Compound & Space group & Case & Functional & Remark & Result \\
\hline
MgNiO2 & #166 & - & PBE & doubtful: it includes the strain energy of another functional's geometry & formation energy -1.61 eV atom⁻¹ \\
V2O4Se & C2/m & at 6 GPa & PET-OMat-S (machine-learned potential) & - & atomic volume 17.8 Å3/atom \\
ordered Ta0.5Nb0.5C & #123 & on the lattice of TaNbN2 & PBE & doubtful & average electron speed at the Fermi level 8.808 10⁵ m/s \\
YSc4N5 & #12 & +2% biaxial strain in the (001) plane & PET-OMat-S (machine-learned potential) & - & atomic volume 12.6 Å3/atom \\